DFT results

| crystal | symmetry | case | functional | remark | result |
|---|---|---|---|---|---|
| Rh3Te4 | C2/m | - | r2SCAN+rVV10 | - | bulk elastic modulus 98 GPa |
| Sr3Ti2O6 | I4/mmm | neutral O vacancy defect, O-rich | r2SCAN+rVV10 | - | formation enthalpy 6.01 eV |
| PbSn2Te3 | P-3m1 | - | r2SCAN+rVV10 | - | magnetic moment 0.00 Bohr magnetons per atom |
| W2Be | I4/mcm | face: (3 1 0) | r2SCAN meta-GGA | - | surface energy γ of the (310) face with its energetically favored termination 3.42 J m⁻² |
| Cu2Cd3Cl8 | C2/m | - | r2SCAN+rVV10 | - | G 13 GPa; Young's modulus 33 GPa |
| SrCu6Si2 | P4/mmm | (102) surface | r2SCAN meta-GGA | - | surface energy σ 1.23 J m⁻² |
| (110) Ta2NbRe surface | Fm-3m | - | r2SCAN meta-GGA | - | surface energy σ 2.80 J m⁻² |
| Ca3InO | Pm-3m | (100) surface | RPBE | on the Ca2O side of (100), nearest to Ca and In | DFT-RPBE energy of side-by-side H2 dissociation products -0.40 eV |
| Ba2Y2O5 | C2/m | interstitial H atom | r2SCAN meta-GGA | may include the filling of a band | E_b of one added H atom -1.66 eV |
| Pr2NbSbO8 | I-4m2 | - | r2SCAN meta-GGA | 4f moments left out | magnetic moment 0.00 Bohr magnetons per atom |
| Ag2InGaS4 | I-4 | - | HSE06+D3 | - | atomic volume 22.3 Å^3/atom |
| Cd8Zn3PtTe12 | P1 | spin polarisation off | r2SCAN+rVV10 | - | formation energy per atom -0.43 eV atom⁻¹ |